Task: estimate the r²SCAN result for BeSO4 (beryllium sulfate) (space group P3_121).
Answer: formation enthalpy -2.0 eV atom⁻¹
Experiment gives BeSO4 (I-4) a formation enthalpy of -2.0818 eV/atom (298 K).

Task: estimate the r²SCAN result for Na3Cr3Ti2O10 (space group Cm).
Answer: formation enthalpy -2.6 eV atom⁻¹